Calculated properties

* amorphous oxide of In and Ga in the atomic ratio 3:1, O atom (neighbours In at 2.12 Å (which has 5 O), In at 2.13 Å (5 O), In at 2.21 Å (5 O), In at 2.44 Å (6 O); 1.59 Å from the defect) at an O vacancy (charge +2; the missing O was bonded to 3 In; nearest metals In at 2.3 Å, In at 2.4 Å, In at 2.5 Å, In at 2.8 Å and Ga at 3.7 Å): r²SCAN (remark: not checked against measurements; a learned potential made the glass; without the cell's charged background, about 0.2 eV higher per unit of positive charge; with the core hole its sign may differ) initial-state contribution to the O 1s binding energy shift from the average over O atoms in the defect-free film 0.65 eV, initial-state ΔBE(O 1s) vs. the same atom without the defect 1.06 eV
* H-transfer step from adsorbed CH2N to the Ru(10-11) surface, CH2N* → HCN* + H*: rev-vdW-DF2 length of the breaking C-H bond in the transition state 1.54 Å, imaginary frequency of the transition state (magnitude, rigid slab) 783 cm^-1, Q_ads^TS (Bader, net) -0.79 e, ZPE(TS) − ZPE(reactant state) -0.17 eV
* MgO in Fm-3m, Y on Mg's site, charge +1, no free-carrier scattering, 1e20 defects/cm³: HSE06 (partly with r2SCAN force constants) + T-matrix and Boltzmann transport (remark: the same calculation in r2SCAN missed its lab check on dopants that give free carriers; the defect's scattering is probably a little low) average inverse phonon lifetime due to defects at 2 THz 0.62 ns⁻¹, average inverse phonon lifetime due to defects at 3 THz 4.0 ns⁻¹, average inverse phonon lifetime due to defects at 4 THz 25 ns⁻¹, average inverse phonon lifetime due to defects at 6 THz 180 ns⁻¹, average inverse phonon lifetime due to defects at 8 THz 97 ns⁻¹, average inverse phonon lifetime due to defects at 12 THz 180 ns⁻¹
* amorphous SiO2 with 4.1 Si-CH3 per nm², S atom (in a molecule with no bond to the surface; bonded to H and C) of intact adsorbed PhSH, coverage 0.69 per nm²: HSE06 ΔSCF on r2SCAN+rVV10 geometries (remark: its lab check passed, but had no case like this; one small patch, and a learned potential made the glass) S 2p3/2 XPS peak position on a binding-energy scale zeroed at the adsorbate-free surface's vacuum level and calibrated with one measured line 168.33 eV
* beta-Ga2O3 in C2/m, Ni on Ga's site, charge -1, spin 1, on the Ga site with 6 O at a mean 2.00 Å, about Cs symmetry, nucleus: Ga with 6 O at 1.95 to 2.09 Å, 3.06 Å from the atom with the most spin, mean of 2 alike: HSE06 e²qQ/h for ⁶⁹Ga 12.4 MHz, quadrupole asymmetry parameter 0.16, ∫(ρ↑ − ρ↓) dV over the atom's Voronoi cell -0.001 electrons, l = 0 projected spin population in the atom's PAW sphere -0.001 electrons
* gas-phase dissociative ionization e⁻ + MoCl3(NEtMe) → MoCl3 + NEtMe⁺ (rearranged) + 2 e⁻: B2GP-PLYP-D3(BJ)//ωB97X-D3(BJ) (remark: not checked against measurements) 0 K thermochemical threshold energy 8.30 eV
* adsorbed AlH2I on Cu(111): rev-vdW-DF2 shortest adsorbate-to-substrate Al–Cu bond distance 2.45 Å, shortest adsorbate-to-substrate H–Cu bond distance 1.64 Å, shortest adsorbate-to-substrate I–Cu bond distance 2.74 Å, r_max(Al–H), adsorbate-internal bonds 1.77 Å, aluminum–iodine bond length in the adsorbate 2.85 Å
* bare, unpassivated amorphous InGaZnO4, surface O atom (bonded to Ga, and to C of the adsorbate; 0.4 Å above the adsorbate-free surface's top heavy atom) beside intact adsorbed CoCp(CO)2, adsorbed at a surface density of 0.86 × 10¹⁴ per cm²: r2SCAN+rVV10 (remark: one small patch, and a learned potential made the glass; a bond of the surface opens) O-Ga bond distance 1.86 Å, substrate–adsorbate bond distance d(O–C) 1.32 Å
* aqueous [CrF4(H2O)]²⁻, square pyramidal, quintet: ωB97M-V/SMD//B3LYP-D4 with 12 explicit outer waters total outer-water charge (IAO) -0.55 e
* SiI2N(C(CH3)(NCH3))(CH3)* → Me-amd* + SiI2* on Ni-terminated δ-Ni2Si(100) (b < a < c), Me-amd: N,N'-dimethylacetamidinate: rev-vdW-DF2 (remark: this method missed its lab check; the barrier may be too low, as DFT didn't follow the whole path) activation barrier relative to the adsorbed reactant 0.21 eV
* CH3CH2C* → CH3CHC* + H* on the Si-terminated C54-TiSi2(111) surface: harmonic transition-state theory on optB88-vdW//rev-vdW-DF2 (remark: the same calculation in rev-vdW-DF2 missed its lab check on barriers) log10 of the rate constant of the forward reaction in s⁻¹ at 200 °C 7.0, log10 of the rate constant of the forward reaction in s⁻¹ at 300 °C 8.0, log10 of the rate constant of the forward reaction in s⁻¹ at 400 °C 8.7, log10 of the backward rate constant in site⁻¹ s⁻¹ at 300 °C and unit coverages 8.4
* gaseous TaCl2(OH)⁺, doublet, cation of: dichloro(hydroxo)tantalum: ωB97X-D3(BJ) Hirshfeld charge on Ta 0.92 e, Hirshfeld charge per Cl atom 0.03 e, hydroxo ligand Hirshfeld charge q(OH) 0.02 e, net Hirshfeld spin population at the Ta site 0.98, Hirshfeld atomic spin population of each Cl 0.01, Hirshfeld fragment spin population ρ_spin of the hydroxo ligand 0.01
* O-deficient, Nd-doped monoclinic HfO2 (P21/c), 6.25% of cation sites holding Nd and 1.56% of O sites empty for charge neutrality, -2% biaxial strain relative to the polar phase's (001) plane, lowest-energy orientation for this phase, one Hf30Nd2O63 SQS cell: r2SCAN+rVV10 Bader charge of Nd (average) 2.19 e, Bader charge of Hf (average) 2.71 e, Bader charge of O (average) -1.36 e
* trisilylamine adsorbed on bare θ-TaN(0001), ending in Ta, molecular adsorption, coverage 1.12 nm⁻²: r2SCAN+rVV10 (remark: the surface is metastable, as it has a lower form; at best metastable, as a reacted form is lower in r2SCAN+rVV10) Bader charge on the adsorbate (net, positive for electron loss) -2.40 e, Δφ upon adsorption -0.33 eV
* Pt5AgSi in #123: r²SCAN (remark: not checked against measurements) Pt s-orbital share of the PDOS at EF 8 %, Pt p contribution to the projected density of states at the Fermi level 4 %, PDOS_Pt-d(EF)/ΣPDOS(EF) 74 %, Ag s-orbital share of the PDOS at EF 1 %, PDOS_Ag-d(EF)/ΣPDOS(EF) 5 %, Si s-orbital share of the PDOS at EF 1 %
* amorphous In-Ga-Zn oxide (In:Ga:Zn = 2:2:1), In atom (with a share of the trapped electrons; neighbours O at 2.11, 2.21, 2.27 and 2.27 Å; nearest metal Ga at 2.58 Å; 4.55 Å from the defect) at interstitial H (charge -1; as a hydroxyl; nearest metals Zn at 2.4 Å, Ga at 2.5 Å, In at 2.5 Å, In at 3.0 Å and Ga at 3.2 Å): HSE06 ΔSCF on r2SCAN geometries (remark: not checked against measurements; a learned potential made the glass; it may ionize in a larger cell; metals trap two of the electrons, and in HSE06 such forms are almost never as stable as charge +1; without the cell's charged background, about 0.2 eV higher per unit of positive charge) In 3d chemical shift in binding energy, referenced to the average of all In sites in the defect-free film -0.61 eV
* a-InGaZnO (In:Ga:Zn = 1:2:1), Ga atom (bonded to 5 O; 3.38 Å from the defect) at interstitial H (charge -1; as a hydroxyl; nearest metals Ga at 2.5 Å, Ga at 2.6 Å, Ga at 2.6 Å, In at 2.7 Å and Ga at 3.4 Å): r²SCAN (remark: not checked against measurements; a learned potential made the glass; metals trap two of the electrons, and in HSE06 such forms are almost never as stable as charge +1; includes a lasting rearrangement of the glass; without the cell's charged background, about 0.2 eV higher per unit of positive charge; with the core hole its sign may differ) initial-state contribution to the Ga 1s binding energy shift from the average over Ga atoms in the defect-free film 0.15 eV, initial-state ΔBE(Ga 1s) vs. the same atom without the defect 0.20 eV
* amorphous oxide of In and Ga in the atomic ratio 2:1, In atom (neighbours O at 2.09, 2.14, 2.18, 2.26 and 2.31 Å; nearest metal Ga at 3.18 Å; 2.24 Å from the defect) at an O vacancy (charge +1; the missing O was bonded to 2 In and 1 Ga; nearest metals Ga at 1.8 Å, In at 2.2 Å, In at 2.6 Å, In at 3.2 Å and In at 3.4 Å): r²SCAN (remark: not checked against measurements; a learned potential made the glass; it may ionize in a larger cell; this method's Ga and In couplings were 30 to 70% too small in two measured radicals; the isotropic part lacks core polarization; this form is never the stable one in HSE06) ¹¹⁵In isotropic hyperfine coupling constant 795 MHz, ¹¹⁵In HFCC (smallest-magnitude principal component) 768 MHz, ¹¹⁵In HFCC (intermediate-magnitude principal component) 770 MHz, ¹¹⁵In hyperfine coupling tensor principal component (largest in magnitude) 848 MHz
* aqueous-phase Si–O bond scission in the SiO2 cluster model Si(OSiH3)3-OH by HO2⁻ without O–O cleavage in the anion, 3 additional explicit H₂O, etchant at 1 mol L⁻¹, associative reaction path: ωB97M-V/C-PCM//B3LYP-D4 (remark: this method missed its lab check) Gibbs energy change ΔG for forming the prereaction complex from the separated reactants at 25 °C -20.8 kJ mol⁻¹, Gibbs free energy of the first transition state (Si-O bond formation) relative to the separated reactants at 25 °C 14.0 kJ mol⁻¹, ΔG(separated reactants → intermediate adduct) at 25 °C -7.3 kJ mol⁻¹, G_rel of transition state 2 (H transfer and Si–O bond rupture, 25 °C, zero at the isolated reactants) 51.3 kJ mol⁻¹, ΔG(separated reactants → product complex) at 25 °C -2.7 kJ mol⁻¹
* H2 adsorbed on Mo(110) precovered with 5.3 Cl per nm², 1.12 nm² cell: rev-vdW-DF2 shortest adsorbate-to-substrate H–Mo bond distance 1.93 Å, H-H bond length of the adsorbed species 0.84 Å
* the Σ19 (331)[1-10] symmetric tilt grain boundary in fcc Ir: PBEsol + Landauer transport (remark: the same calculation in r2SCAN missed its lab check) resistance-area product 0.639 fΩ m², average electron reflection coefficient 56.1 %, Landauer conductance per unit area 0.8790 ×10¹⁵ S/m²
* Al3Sc in #221, substitutional W solute on the Sc site at a coherent (111) twin boundary, mirror-type twin boundary: r2SCAN (VASP) (remark: not checked against measurements; the reference site may not be converged) E_seg at the site nearest the fault plane, negative for binding 0.043 eV, ΔE_seg (most favorable site near the fault, negative = segregation favored) -0.103 eV
* surface reaction Ti(CH3)Cl_ads → TiCl_ads + CH3_ads at the N/Ti-terminated (100) surface of TiN: RPBE//rev-vdW-DF2 (remark: this method puts whole depositions too far uphill) ΔEr (each adsorbed species calculated separately) 1.26 eV
* SrPd2P2 in #139, after r2SCAN structural relaxation: LAK Sharvin conductance per unit area through the (001) plane 0.630 ×10¹⁵ S/m², Sharvin conductance per unit area through the (100) plane 0.478 ×10¹⁵ S/m², Sharvin conductance per unit area through the (110) plane 0.483 ×10¹⁵ S/m², Sharvin conductance per unit area through the (101) plane 0.515 ×10¹⁵ S/m², Sharvin conductance per unit area through the (111) plane 0.498 ×10¹⁵ S/m²